Computed values

r²SCAN predicts that AlMo4Ti (C2/m) has a unit-cell edge length a of 9.824 Å, a unit-cell parameter b of 3.173 Å, a c-axis lattice parameter of 6.317 Å, a volumetric mass density of 8.123 g/cm3, a ⟨dNN⟩ of 2.654 Å and a β (conventional cell) of 107.8 deg.
AK13 predicts that C7H8As2O2 (Cc) (remark: doubtful) has a conduction-band effective mass of 0.91 m_0.